Within r2SCAN+rVV10, the reaction GeH4(g) + H* → GeH3* + H2(g) (exchange with a surface group; the molecule's Ge atom gives one of its own H atoms to the leaving group, and takes the surface's) at a surface Ge atom on H-covered Ge(001)-2×1 (2.56 nm² cell) is found to have a product-state bond length of the newly formed Ge–Ge bond of 2.42 angstrom and a product-state bond length of the newly formed Ge–H bond of 1.53 angstrom.
The reaction Ge2H6 → GeH2(GeH3)* + H* on bare Si0.5Ge0.5(100), with buckled dimers (p(2×2)) (1.22 nm² cell) was studied in r2SCAN+rVV10 (remark: one random arrangement of the alloy), where its length of the new Ge-Ge bond in the product equals 2.43 Å and its bond distance of the new H-Si bond in the final state equals 1.50 angstrom.